HSE gives α-alumina [R3̄c] a calculated widest gap in the density of states around EF of 8.137 eV and a calculated gap between the highest occupied and lowest unoccupied levels of 8.137 eV. In experiments on it, the band gap is 9.0 eV (α (corundum), approximate value).